First-principles data

| Compound | Space group | Case | Method | Result |
|---|---|---|---|---|
| K2NaCoN6O12 | Fm-3 | neutral Na-on-K antisite, 44-atom cell | LDA+U | calculated maximum bandgap in the neighbourhood of the Fermi energy 2.483 eV; calculated energy gap between occupied and unoccupied states 2.483 eV |
| sodium peroxide | #64 | - | MS-PBEl | calculated maximum bandgap in the neighbourhood of the Fermi energy 3.307 eV; calculated energy gap between occupied and unoccupied states 3.307 eV |
| WMo₃Se₈ | #187 | - | HSE06+D3(BJ) | calculated maximum bandgap in the neighbourhood of the Fermi energy 1.119 eV; calculated energy gap between occupied and unoccupied states 1.119 eV |
| cubic perovskite strontium metasilicate | - | In at the Sr position, 1-in-8 replacement | HSE | calculated maximum bandgap in the neighbourhood of the Fermi energy 2.576 eV; calculated energy gap between occupied and unoccupied states 1.351 eV; net magnetic moment of the simulation cell (spin only) 1 μ_B; maximum atom-resolved spin moment 0.478 μ_B |